Formula  Space group  System  Method  Remark  Result
Cu2Al3  P-3m1  -  r2SCAN  not checked against measurements  bulk Sharvin conductance per unit area in the [1-210] direction at 300 K 0.547 ×10¹⁵ S/m²
fluorine interstitial (F_i) in a-In-Ga-Zn-O with In:Ga:Zn = 2:3:1  -  site-averaged  DD-PBE0 + transition-state theory with r²SCAN prefactors  a learned potential made the glass; not checked against measurements; a lower hop is often missed; one hop doesn't show how mobile it is  log₁₀(k/s⁻¹) for the lowest-barrier F hop to another site, q = -1, 100 °C -2.0; log₁₀(k/s⁻¹) for the lowest-barrier F hop to another site, q = -1, 250 °C 2.2; log₁₀(k/s⁻¹) for the lowest-barrier F hop to another site, q = -1, 400 °C 4.6
the product complex of the gas-phase silylation Co(EtCp)2 + SiH4 → Co(EtCp)(SiH3) + EtCpH  -  doublet; EtCpH: 1-ethylcyclopentadiene  ωB97X-D3(BJ)  -  S_rel (298 K, 1 bar, separated reactants as zero) -145.4 J/(mol K); C–Si bond length (additional bond between the reactants) 2.73 Å; Mayer bond order (MBO) of the additional C–Si bond linking the reactants 0.23; q_Hirshfeld (first reactant fragment) 0.10 e; sum of atomic spin populations over the first reactant 1.05
initially bare Ir(100), after adsorbing 27.2 F per nm²  -  1.18 nm² cell  r²SCAN+rVV10  a rebuilt layer, which a real surface needn't reach; from a provisional projection  mean ICOHP before the modification step for the back bonds to iridium that remain intact, at a lifted surface iridium atom bonded to 6 of the added fluorine atoms -1.69 eV; average ICOHP per intact back bond to Ir on the modified surface (raised surface Ir coordinated by 6 added F) -0.06 eV